Formula; Case; Theory; Remark; Result
amorphous SiBCN (hydrogen content 8 at.%, cell composition Si28B24N54C8H10); one Xe atom; rev-vdW-DF2 on r2SCAN+rVV10 geometries; "not checked against measurements; the glass is a bond-switching model; in some cells counted from a lower form of the glass, or what the saddle joins is unconfirmed, or a structure isn't fully relaxed, or the barrier is only a lower bound for its path, or one of the path's saddles is unconfirmed, so the barrier may be too low"; median of ETS − E_min for diffusion over 5 cells (TS: highest point of the easiest path through the glass, min: lowest-energy site) 3.52 eV
a-La2Si2O7; one Ne atom; PBE0-D3(BJ) on r2SCAN+rVV10 geometries; "not checked against measurements; a learned potential made the glass; in some cells the energy may include a settling of the glass, or the top is approximate, as no saddle converged, or the gas only turns or shifts at the saddle, or counted from a lower form of the glass, or a structure isn't fully relaxed"; median of ETS − E_min for diffusion over 5 cells (TS: highest point of the easiest path through the glass, min: lowest-energy site) 1.47 eV
amorphous Al2SiO5; one Kr atom, at one cell's bottleneck, in a ring of 3 Al, 3 Si and 6 O atoms, centred 2.19 Å from the nearest atom of the undisturbed glass, closest contact Kr to O 2.56 Å; r2SCAN on r2SCAN+rVV10 geometries; "not checked against measurements; a learned potential made the glass; bonds of the glass change; counted from a lower form of the glass"; Ea for diffusion (highest transition state on the easiest route through the glass vs. the most stable site) 2.54 eV
Si44O66 model of amorphous SiOₓ with x = 1.5; one N2 molecule, at one cell's bottleneck, in a ring of 7 Si and 7 O atoms, centred 2.27 Å from the nearest atom of the undisturbed glass, closest contact N to O 2.54 Å; r2SCAN+rVV10; "not checked against measurements; the glass is a bond-switching model; a lower site may be missing; the top is approximate, as no saddle converged"; Ea for diffusion (highest transition state on the easiest route through the glass vs. the most stable site) 1.24 eV
a-TiSi2O6; one Ar atom, at one cell's bottleneck, in a ring of 3 Ti, 4 Si and 7 O atoms, centred 2.19 Å from the nearest atom of the undisturbed glass, closest contact Ar to O 2.59 Å; rev-vdW-DF2 on r2SCAN+rVV10 geometries; "not checked against measurements; a learned potential made the glass; counted from a lower form of the glass"; Ea for diffusion (highest transition state on the easiest route through the glass vs. the most stable site) 1.54 eV